DFT results

At the DFT (PBEsol) level, SrMg₅Te₆ (C2/m) shows a static εr of 24.3.